Calculations on an O atom (bonded to 2 In and 1 Zn; 3.09 Å from the defect) at interstitial H (charge +1; as a hydroxyl; nearest metals Ga at 2.5 Å, Zn at 2.5 Å, Ga at 2.7 Å, Ga at 3.4 Å and In at 3.4 Å) in InGaZnO4 (amorphous, quench rate = 270 K/ps) with r2SCAN meta-GGA (remark: such values missed their lab check; a learned potential made the glass) yield a quadrupole coupling C_Q of ¹⁷O of 3.31 MHz and a field-gradient asymmetry η of 0.27.